Calculated properties

Formula	Symmetry	Method	Theoretical energy band gap [eV]
InRh$_{2}$V$_{2}$	I4/mmm, no. 139	DFT-HSE06	0.00